Computed values

Zn3BN3 [P4/mmm, tetragonal] / r2SCAN / density of states within about 0.2 eV of the Fermi level 0.045 states/eV per atom
NbPtS3Se [P3m1] / r2SCAN+D3(BJ) / density of states within about 0.2 eV of the Fermi level 0.690 states/eV per atom
RuIr5 [Cmmm, orthorhombic] / WC / density of states within about 0.2 eV of the Fermi level 0.874 states/eV per atom
ordered ScTe0.5S0.5 [R3m, rhombohedral] / LDA / density of states within about 0.2 eV of the Fermi level 0.206 states/eV per atom / mean Fermi velocity 3.040 10⁵ m/s
MoWO5 [Amm2, orthorhombic] / PBEsol / density of states within about 0.2 eV of the Fermi level 0.328 states/eV per atom / shear modulus (Hill average) 90.70 GPa / Young's modulus (Hill average) 241.2 GPa / Poisson's ratio (Hill average) 0.330 / longitudinal speed of sound in a polycrystal 7.391 km/s / transverse speed of sound in a polycrystal 3.723 km/s
MnP-type palladium monosilicide, biaxially strained by -3% in the (001) plane, cell otherwise fixed / r2SCAN+SOC / density of states within about 0.2 eV of the Fermi level 0.256 states/eV per atom / energy relative to the unstrained cell 32.15 meV/atom / mean in-plane stress, positive in tension -12.56 GPa
FePb2 [P4_2/mnm, tetragonal] / r2SCAN (remark: not the ground state) / density of states within about 0.2 eV of the Fermi level 0.506 states/eV per atom / spin polarisation near the Fermi level -14.97 % / largest spin moment on one atom 2.861 μB
V6PtZn [Pm-3, cubic] / MS-PBEl (remark: doubtful: the average over energy may be far from the value at the Fermi level itself, and can even change the other way) / density of states within about 0.2 eV of the Fermi level 1.129 states/eV per atom